At the r2SCAN level, a Zn atom (bonded to 4 O; to 5 O without the defect; 1.86 Å from the defect) at an O vacancy (charge 0; the missing O was bonded to 4 Zn; nearest metals Zn at 1.6 Å, Zn at 1.7 Å, Zn at 1.9 Å, Zn at 2.4 Å and Zn at 3.1 Å) in a-Ga-Zn-O (cation ratio Ga:Zn = 1:5) (remark: such values missed their lab check; a learned potential made the glass) shows a ⁶⁷Zn C_Q of -18.8 MHz and an electric field gradient asymmetry parameter of 0.38.
At the LAK on r²SCAN geometries level, a Zn atom (bonded to 4 O; 2.75 Å from the defect) at interstitial H (charge +1; as a hydroxyl; nearest metals Zn at 2.4 Å, Zn at 2.4 Å, Zn at 2.6 Å, Ga at 2.7 Å and Zn at 2.7 Å) in amorphous Ga-Zn oxide (Ga:Zn = 1:1) (remark: such values missed their lab check; a learned potential made the glass; includes a lasting rearrangement of the glass) shows a ⁶⁷Zn C_Q of -15.3 MHz.
At the r²SCAN with semicore states level, a Zn atom (bonded to 3 O at 1.85 to 2.00 Å) in a-Ga-Zn-O (cation ratio Ga:Zn = 1:2) (no defects, quench #4) (remark: such values missed their lab check; a learned potential made the glass) shows a ⁶⁷Zn C_Q of 53.4 MHz.
According to r2SCAN, a Zn atom (bonded to 5 O; 3.37 Å from the defect) at interstitial H (charge -1; as H on metal; nearest metals In at 1.9 Å, In at 1.9 Å, In at 3.1 Å, In at 3.3 Å and Zn at 3.4 Å) in a-In-Zn-O (cation ratio In:Zn = 5:1) (remark: such values missed their lab check; a learned potential made the glass; usually not the lowest form at this charge; the sign means little, as η is near 1) has a ⁶⁷Zn C_Q of -25.5 MHz and an electric field gradient asymmetry parameter of 0.93.
At the r2SCAN level, a Zn atom (bonded to 4 O; 3.07 Å from the defect) at interstitial H (charge +1; as a hydroxyl; nearest metals Ga at 2.3 Å, Ga at 2.5 Å, Zn at 2.6 Å, Ga at 2.6 Å and Zn at 3.1 Å) in a-Ga-Zn-O (cation ratio Ga:Zn = 5:1) (remark: such values missed their lab check; a learned potential made the glass) shows a ⁶⁷Zn C_Q of -11.6 MHz and an electric field gradient asymmetry parameter of 0.69.
According to LAK on r²SCAN geometries, a Zn atom (bonded to 4 O; 3.05 Å from the defect) at interstitial H (charge -1; as a hydroxyl; nearest metals Zn at 2.3 Å, Zn at 2.6 Å, In at 2.7 Å, In at 2.9 Å and In at 2.9 Å) in a-InGaZnO (In:Ga:Zn = 5:1:6) (remark: such values missed their lab check; a learned potential made the glass; it may ionize in a larger cell; metals trap two of the electrons, and in HSE06 such forms are almost never as stable as charge +1; includes a lasting rearrangement of the glass) has a ⁶⁷Zn C_Q of 20.0 MHz.
According to r2SCAN, a Zn atom (bonded to 4 O; 3.48 Å from the defect) at an O vacancy holding one H (charge -1; as H on metal; the missing O was bonded to 1 In and 2 Zn; nearest metals Zn at 1.7 Å, In at 1.9 Å, Zn at 2.0 Å, Zn at 3.1 Å and Zn at 3.4 Å) in a-In-Zn-O (cation ratio In:Zn = 1:1) (remark: such values missed their lab check; a learned potential made the glass; it may ionize in a larger cell; metals trap two of the electrons, and in HSE06 such forms are almost never as stable as charge +1) has a ⁶⁷Zn C_Q of 34.5 MHz and an electric field gradient asymmetry parameter of 0.54.
At the LAK on r²SCAN geometries level, a Zn atom (bonded to 4 O; 3.78 Å from the defect) at an O vacancy (charge +2; the missing O was bonded to 2 In and 1 Ga; nearest metals Ga at 2.3 Å, In at 2.5 Å, In at 2.6 Å, Zn at 2.9 Å and In at 3.1 Å) in amorphous In-Ga-Zn oxide (In:Ga:Zn = 3:2:1) (remark: such values missed their lab check; a learned potential made the glass; the sign means little, as η is near 1) shows a ⁶⁷Zn C_Q of -20.5 MHz.